Sr2GaTiO6 (space group Fm-3m) by r2SCAN => mean Bader atomic volume of strontium 15.5 Å³, mean Bader atomic volume of gallium 6.6 Å³, mean Bader atomic volume of titanium 6.6 Å³, mean Bader atomic volume of oxygen 12.5 Å³
Ba3CuGa4 (space group Pmmn) by r2SCAN => mean Bader atomic volume of barium 30.7 Å³, mean Bader atomic volume of copper 19.6 Å³, mean Bader atomic volume of gallium 30.2 Å³
Ag2Ni(BO3)2 (space group C2/m) by r²SCAN+U => mean Bader atomic volume of silver 16.1 Å³, mean Bader atomic volume of nickel 8.3 Å³, mean Bader atomic volume of boron 1.5 Å³, mean Bader atomic volume of oxygen 12.3 Å³
LaCoSn5 (space group P4/mmm) by r2SCAN => mean Bader atomic volume of lanthanum 22.2 Å³, mean Bader atomic volume of cobalt 15.0 Å³, mean Bader atomic volume of tin 26.4 Å³